Crystal & System & Method & Remark & Mean O–Ti bond distance between adsorbate and surface [Å] & Mean F–Ti bond distance between adsorbate and surface [Å] & Mean Bader charge summed over the atoms of a molecule's largest adsorbed fragment [e] & Inhibitor-induced change in the dipole moment of the cell, relative to the uninhibited surface, positive if its positive end points away from the surface [e Å] \\
\hline
clean TiN(100) & full inhibitor layer of hexafluoroacetylacetone (enol) (bound by Hhfac → C5HO2F6* + ½ H2), supercell area 1.78 nm², surface density 2.8 molecules per nm² & r2SCAN+rVV10 & the full layer is bonded otherwise than a lone molecule & 1.95 & 2.37 & -1.00 & -1.85 \\